First-principles data

[DFT-HSE06] TaAlPb₂O₆ (No. 225): cell volume per atom = 12.0 Å3/atom